Compound & Space group & System & Functional & Remark & Result \\
\hline
wurtzite GaN with Y on 8.33% of the cation sites & - & (0001) film at -2% biaxial strain, one quasi-random Ga44Y4N48 cell, uniform polarization reversal through the layered hexagonal structure & DFT-PBEsol & - & spontaneous polarization Ps (half the switched charge along c) 135.9 μC cm⁻² \\
amorphous GeS2 & - & reaction Ge-S + H2O → Ge-OH + H-S of one molecule with one Ge-S bond, at one 2.14 Å bond picked for a low transition state and for a low product, with the attacked Ge bonded to 3 S, and the leaving S to 2 Ge at an angle of 100° to the bond, with the molecule beside it, before it reacts & r²SCAN+rVV10 & a learned potential made the glass & Bader charge on the attacked Ge atom 1.58 e; q_Bader(leaving S) -0.72 e; Bader charge on the O atom of the molecule -1.29 e; Bader charge on the transferred H atom 0.64 e \\
gas-phase NH3 oxidative addition at the iridium center of [Ir(acac)(CO)] affording [IrH(acac)(NH2)(CO)] & - & acac: acetylacetonate & ωB97X-D3(BJ) & - & molar activation entropy from infinitely separated reactants along the singlet reaction path at 1 bar and 298 K -152.2 J/(mol K); ZPE contribution to ΔH‡ relative to the separated reactants on the singlet surface -2.2 kJ/mol \\
SiBrCl2* dissociation into SiCl2* and Br* on the Si-terminated C49-TiSi2(021) surface (a < c < b) & - & - & harmonic transition-state theory on RPBE//rev-vdW-DF2 & - & log10(k1/s⁻¹), forward step, T = 200 °C 6.7; log10(k1/s⁻¹), forward step, T = 300 °C 7.8; log10(k1/s⁻¹), forward step, T = 400 °C 8.6; base-10 logarithm of the per-site reverse rate constant in s⁻¹ at 300 °C and unit coverages 2.6 \\
free-standing (011) slab of monoclinic (P21/c) Hf0.5Zr0.5O2 with 8 cation layers & - & Hf and Zr in alternate planes, with 4 H2O taken up on each face per 38 Å² cell & one-shot HSE06 on r²SCAN+rVV10 orbitals and geometries & not checked against measurements; some molecules are loosely bound and turn easily; sensitive to the arrangement of H; the k-mesh can miss a band edge & depth of the bulk conduction band minimum below the higher of the two surface vacuum levels 0.60 eV; electron affinity from the bulk CBM at the surface with the lower vacuum level 0.54 eV \\
gaseous CHClBr⁻ & - & singlet, anion of: bromochloromethyl radical & ωB97X-D3(BJ) & - & C–H distance 1.102 Å; C–Cl distance 1.868 Å; C–Br distance 2.061 Å; Br-C-Cl bond angle 105 °; Br-C-H bond angle 96 °; Cl-C-H bond angle 99 ° \\
La-substituted AlN in the layered hexagonal phase, kept flat, with La at 8.33% cation-site occupancy & - & clamped to the wurtzite phase's (0001) plane at +3% biaxial strain, one quasi-random Al44La4N48 cell & HSE06 on r²SCAN+rVV10 geometries & not checked against measurements & highest occupied level with respect to that of the wurtzite film, using the anions for alignment 0.83 eV; ΔEc (conduction-band edge minus that of the wurtzite film, anion-referenced) 0.27 eV \\
Zr2Si & I4/mcm, #140 & N interstitial (N_i) & RPBE & not checked against measurements & formation energy above that of the most favorable N site, at the Zr-rich extreme where the formation energy of a native defect falls to zero 0.18 eV; formation energy above that of the most favorable N site, at the Si-rich extreme where the formation energy of a native defect falls to zero 0.00 eV; formation energy relative to the most stable N site, at the midpoint of the chemical potential range 0.00 eV \\
gaseous Ta(NEt)Br3 & - & name: tribromo(ethylimido)tantalum & binary-encounter-Bethe (BEB) theory on Hartree-Fock orbitals with an ωB97M-V threshold & not checked against measurements; Hartree-Fock's electronic state may differ from DFT's & maximum total electron-impact ionization cross section 22.4 Å²; peak position of the electron-impact ionization cross section 68 eV \\
aluminum- and cerium-doped Pca2_1 Hf0.5Zr0.5O2 with the two dopants on 12.5% and 6.25% of the cation sites respectively and 3.12% of the O sites vacant for charge compensation & - & stress-free, one quasi-random Hf13Zr13Al4Ce2O62 cell, single domain, axis 1 the long one and 3 along the polarization as counted from fluorite & DFT-PBEsol & not checked against measurements & stiffness coefficient C44 63 GPa; stiffness coefficient C55 50 GPa; stiffness coefficient C66 80 GPa \\
Mo & Im-3m, #229 & substitutional Li solute on the Mo site at a coherent (112) twin boundary & PBEsol on r²SCAN geometries & not checked against measurements; the reference site may not be converged & segregation energy at the site closest to the fault plane (negative = bound) 0.149 eV; minimum segregation energy among sites near the fault, negative if attractive -0.072 eV \\
amorphous hydrogenated silicon carbide (a-SiC:H) containing 42 at.% hydrogen (Si40C44H60 model) & - & reaction Si-H + H2O → Si-OH + H2 of one molecule with one Si-H bond, at one 1.49 Å bond picked for a low product, with the attacked Si bonded to 1 H and 3 C, and the leaving H to 1 Si & r²SCAN on r²SCAN+rVV10 geometries & barely checked against measurements; the glass is a bond-switching model; probably about 0.2 eV too low, to judge by coupled cluster on molecules & ΔE‡ (relative to the separated gas molecule and glass) 1.71 eV; barrier height from the molecule's lowest-energy configuration adjacent to the bond 1.94 eV \\